{"compound": "YIrAgAl5", "space_group": "C2/m", "system": "-1% uniaxial strain along [010]", "method": "r2SCAN", "lattice constant a [Å]": 8.504, "lattice constant b [Å]": 9.588, "lattice constant c [Å]": 8.060, "density [g/cm³]": 6.013, "mean distance to the nearest neighbour [Å]": 2.563, "shortest distance from Ag to its first shell of neighbours [Å]": 2.518}
{"compound": "half-Heusler TiPtGe", "space_group": "F-43m", "system": "+2.4% (110) biaxial strain", "method": "PET-OMat-S (machine-learned potential)", "energy relative to the unstrained cell [meV/atom]": 15.29, "mean in-plane stress, positive in tension [GPa]": 5.553}
{"compound": "orthorhombic HfPtGe", "space_group": "Pnma", "system": "+1.5% (010) biaxial strain", "method": "optB88-vdW", "calculated band gap [eV]": 0.00}
{"compound": "trigonal Rh2In3", "space_group": "P-3m1", "method": "HSE06", "volume [Å³/atom]": 19.1}